We ran transition-state theory on optB88-vdW//r²SCAN+rVV10 on the reaction O-[C2H6ClSi]* + Hf(NMe2)4 → O-Hf(NMe2)3* + [C2H6ClSi]NMe2 (Hf(NMe2)4 = tetrakis(dimethylamido)hafnium) at a full inhibitor layer of dichlorodimethylsilane (bound by SiMe2Cl2 + H* → SiC2H6Cl* + HCl; 3.3 per nm²) on amorphous HfO2 with 6.7 OH per nm² (1.19 nm² cell, gas at 10 Pa) (remark: not checked against measurements; a higher saddle may lie on the way; an unconfirmed saddle; one patch of a glass that a learned potential made; other bonds change too; the separated products may be too high; with estimated vibrations) and found that its log10(r_net / s⁻¹) per site at 150 °C, competing reactions neglected is -14.0, its log10(r_net / s⁻¹) per site at 250 °C, competing reactions neglected is -12.2 and its log10(r_net / s⁻¹) per site at 350 °C, competing reactions neglected is -11.0. We ran transition-state theory on r²SCAN+rVV10 on the reaction RuO4 → RuO3* + O* at a full inhibitor layer of 1-hexyne (bound by BuCCH → C6H9* + ½ H2; 5.6 per nm²) on clean (100)-oriented TiN surface (supercell area 1.78 nm², p_gas = 10 Pa) (remark: not checked against measurements; a surface atom is drawn up, over an unknown barrier; from a constrained structure, not a true saddle; its electronic state is in doubt; other bonds change too; the adsorbed precursor is ionized, so this holds only at about one per cell; the inhibitors move aside, over an unknown barrier; the top may be a constrained point on the way into the layer; the top of the way in, as none of the reaction's own was located; with estimated vibrations) and found that its log10(r_net / s⁻¹) per site at 150 °C, competing reactions neglected is 4.3, its log10(r_net / s⁻¹) per site at 250 °C, competing reactions neglected is 4.2 and its log10(r_net / s⁻¹) per site at 350 °C, competing reactions neglected is 4.1. We ran optB88-vdW//r²SCAN+rVV10 on tetrakis(dimethylamido)hafnium adsorbed on a full inhibitor layer of pinacolborane (bound by HBpin → BC6H12O2* + ½ H2; 2.7 per nm²), less one molecule per cell, on clean W(110) (1.48 nm² supercell) (remark: not checked against measurements) and found that its molecular ΔE_ads (negative for binding) is -1.37 eV. When the reaction [C7H5O2]* + HfCl4 → Cl* + [C7H5O2]HfCl3 at a full inhibitor layer of benzoic acid (bound by PhCOOH + OH* → C7H5O2* + H2O; 3.4 per nm²) on amorphous SiO2 surface with an OH density of 4.1 nm⁻² (1.45 nm² supercell) is calculated with ωB97M-V//r²SCAN+rVV10 (remark: not checked against measurements; an unconfirmed saddle; one patch of a glass that a learned potential made; the slab has a lower form), the transition-state energy relative to the separated reactants is 0.19 eV and the ΔE‡ (from the adsorbed state) is 1.31 eV. We ran r²SCAN+rVV10 on RuO4 adsorbed on a full inhibitor layer of 1-octanethiol (bound by OctSH → C8H17S* + ½ H2; 6.1 per nm²), less one molecule per cell, on clean Cu(111) (1.48 nm² supercell) (remark: not checked against measurements) and found that its molecular ΔE_ads (negative for binding) is -3.18 eV. When (cyclopentadienyl)tris(dimethylamido)hafnium adsorbed on a full inhibitor layer of (dimethylamino)dimethyl(octyl)silane (bound by SiMe2(nOct)(NMe2) → SiC12H28N* + ½ H2; 1.9 per nm²), less one molecule per cell, on bare Ru(0001) (1.57 nm² cell) is calculated with rev-vdW-DF2//r²SCAN+rVV10 (remark: not checked against measurements; a better pose may have been missed; the inhibitors move aside, over an unknown barrier; the reference layer relaxed to a lower form), the molecular ΔE_ads (negative for binding) is -1.12 eV.